DFT results

Compound, Space group, System, Theory, Remark, Transition level above valence band (+2/0) [eV], Transition level below conduction band (+2/0) [eV]
BaSm2PtO5, "P4/mbm, tetragonal", "O vacancy defect (VO), 2b site (0, 0, 0.5)", DFT-HSE06, further charges may be stable; 4f levels left out, 1.86, 2.04